Computed values

When the reaction [C5H7O2]* + Ru(dmbd)(CO)3 → [C5H7O2]Ru(dmbd)(CO)2* + CO (Ru(dmbd)(CO)3 = tricarbonyl(2,3-dimethylbutadiene)ruthenium) at a full inhibitor layer of acetylacetone (enol) (bound by Hacac → C5H7O2* + ½ H2; 3.4 per nm²) on pristine TiN(100) (1.78 nm² surface unit cell) is calculated with r2SCAN+rVV10 (remark: not checked against measurements; from a constrained structure, not a true saddle), the apparent activation energy relative to the separated reactants is 4.85 eV.
We ran r2SCAN+rVV10 on the 180° domain wall on (010) in polar orthorhombic (Pca21) ZrO2 (with the tetragonal pattern reversed and the polar layers shifted by half a cell, strained across the polar axis by +1.5% along a and 0% along b) (remark: not checked against measurements) and found that its computed bandgap energy (of a single domain, on the supercell's k-mesh) is 4.4 eV, its computed bandgap energy (with the walls, on the supercell's k-mesh) is 4.2 eV, its VBM shift relative to a single domain is 0.07 eV and its change in conduction band minimum from the single-domain value is -0.06 eV.
When the reaction H* + H* → H2(g) (recombinative desorption) at neighbouring atoms of two dimers in one row (Ge-H and Ge-H) on otherwise clean Si(001)-2×1, with its top three layers of Ge (2.36 nm² cell) is calculated with RPBE//r2SCAN+rVV10 (remark: r2SCAN+rVV10 missed its lab check on barriers; a state with two lone dangling bonds may have a lower, spin-polarized form), the activation energy E_a is 1.11 eV and the activation energy of the reverse reaction starting from the adsorbed products is 0.43 eV.
We ran r2SCAN+rVV10 on a SrTiO3-based perovskite alloy with 1 In on the Ti sublattice and 1 F on the O sublattice per 4 formula units (most stable of the configurations tested, unstressed, P1 space group) (remark: not checked against measurements) and found that its ECN of Ti is 5.6, its maximum Ti displacement from the ideal position is 0.16 Å, its average In bond length is 2.115 Å, its minimum In bond distance d_min is 2.091 Å, its ECN of In is 6 and its maximum In displacement from the ideal position is 0.10 Å.